Computed values

Q: What does BEEF-vdW on rescaled rev-vdW-DF2 geometries give for Br in place of one Mo atom 4.4 Å below the Mo(110) surface (remark: the same calculation in rev-vdW-DF2 missed its lab check on pure metals)?
A: The substitution energy (Br taken from gaseous HBr minus ½ H2, Mo returned to solid Mo) is 3.75 eV.